Computed values

## PbLu15Ti16O56 (#8)
DFT-r2SCAN results
computed bandgap: 1.34 eV

## Ga2SiSe (#33)
DFT-HSE06 results
computed bandgap: 1.49 eV

## CdZn3Sb2N6 (P21)
r2SCAN+rVV10 results
computed bandgap: 0.50 eV

## TiPtAl5 (#123)
DFT-r2SCAN results
computed bandgap: 0.00 eV